{"formula": "Mn5SnO8", "sg": "P1", "xc": "r2SCAN+U", "calculated bandgap energy [eV]": 0.36}
{"formula": "HgGeI4", "sg": "C2/m", "xc": "r2SCAN + spin-orbit coupling", "valence-band spin splitting [meV]": 0.00, "valence-band spin-splitting coefficient α [eV Å]": 0.00, "magnitude of the conduction-band spin splitting [meV]": 0.00, "spin-splitting strength α in the conduction band [eV Å]": 0.00}
{"formula": "Pd3Te8", "sg": "R-3", "xc": "r2SCAN+rVV10", "plasma frequency [eV]": 4.69, "root mean square (RMS) electron velocity on the Fermi surface [×10⁵ m/s]": 6.85, "ρ·λ [×10⁻¹⁶ Ω m²]": 16.5, "lowest Drude plasma frequency [eV]": 3.97, "ωp,max [eV]": 5.85, "resistivity–mean free path product along the best axis [×10⁻¹⁶ Ω m²]": 11.2}
{"formula": "LaSnOS2", "sg": "P4/nmm", "xc": "r²SCAN", "Sn 5p orbital occupancy per atom": 1.4, "Sn 5p-band center vs. EF (occupied states) [eV]": -3.59, "O 2p orbital occupancy per atom": 4.6, "O 2p-band center vs. EF (occupied states) [eV]": -2.40, "S 3p orbital occupancy per atom": 4.6, "S 3p-band center vs. EF (occupied states) [eV]": -2.59}
{"formula": "Nb10Sn7", "sg": "P-31m", "xc": "r²SCAN", "unscreened free-electron (Drude) plasma energy [eV]": 2.66, "lowest bare plasma energy over all polarisations [eV]": 2.58, "lowest plasmon frequency [eV]": 17.99, "solar-weighted absorptance of an optically thick sample [%]": 44, "visible light transmittance of a 10 nm film [%]": 24, "hyperbolic bandwidth [eV]": 0.00}
{"formula": "SrBi2O(BO3)2", "sg": "P63/m", "xc": "r2SCAN+rVV10 shifted to the HSE06 gap", "static refractive index n(0)": 2.12, "electronic dielectric constant": 4.48, "refractive index at 589 nm": 2.19, "Δn (long-wavelength limit)": 0.079, "birefringence at a wavelength of 589 nm": 0.096, "constringence": 21}
{"formula": "C15 LaOs2", "sg": "Fd-3m", "xc": "r²SCAN", "imaginary part of the interband dielectric function at 3 eV": 18, "imaginary part of the interband dielectric function at 5 eV": 11}
{"formula": "Pd3Se2", "sg": "Cmcm", "xc": "r²SCAN", "bulk resistivity times mean free path along the axis where the product is largest [×10⁻¹⁶ Ω m²]": 23.0}